Computed values

Rb2LaBiSe4 [#10] by r²SCAN shifted to the HSE06 gap + SOC => refractive index at long wavelengths 2.63, electronic permittivity 6.90, refractive index at 589 nm 3.18, birefringence at long wavelengths 0.270, birefringence at 589 nm 0.629, onset of direct absorption at 1 per μm 2.10 eV
Cs2NaNbOF5 [#107] by r²SCAN shifted to the HSE06 gap => refractive index at long wavelengths 1.59, electronic permittivity 2.52, refractive index at 589 nm 1.60, birefringence at long wavelengths 0.097, birefringence at 589 nm 0.104, Abbe number 64
Tutton salt Cs2Cu(SO4)2·6H2O by r²SCAN shifted to the HSE06 gap => refractive index at long wavelengths 1.48, electronic permittivity 2.20, refractive index at 589 nm 1.49, birefringence at long wavelengths 0.010, birefringence at 589 nm 0.010, Abbe number 95; vs lab value: refractive index 1.5174 (single crystal, at 434 nm, middle principal value), size of the birefringence 0.0105 (monoclinic Tutton's salt, single crystal, at 589 nm)
LaBiO3 [#14] by r²SCAN shifted to the HSE06 gap => refractive index at long wavelengths 2.26, electronic permittivity 5.09, refractive index at 589 nm 2.35, birefringence at long wavelengths 0.143, birefringence at 589 nm 0.169, Abbe number 17
ScP3O9 [#9] by r²SCAN shifted to the HSE06 gap => refractive index at long wavelengths 1.59, electronic permittivity 2.52, refractive index at 589 nm 1.60, birefringence at long wavelengths 0.016, birefringence at 589 nm 0.017, Abbe number 70
CsCN3O6 [#14] by r²SCAN shifted to the HSE06 gap => refractive index at long wavelengths 1.78, electronic permittivity 3.16, refractive index at 589 nm 1.86, birefringence at long wavelengths 0.200, birefringence at 589 nm 0.234, Abbe number 12
AgPd(BF4)F2 [P1] by r²SCAN shifted to the HSE06 gap => refractive index at long wavelengths 1.67, electronic permittivity 2.77, refractive index at 589 nm 1.74, birefringence at long wavelengths 0.220, birefringence at 589 nm 0.301, Abbe number 8.4
Sr8Cr3N8 [#12] by r²SCAN shifted to the HSE06 gap => refractive index at long wavelengths 3.55, electronic permittivity 12.6, refractive index at 589 nm 2.58, birefringence at long wavelengths 0.880, birefringence at 589 nm 0.511, onset of direct absorption at 1 per μm 0.55 eV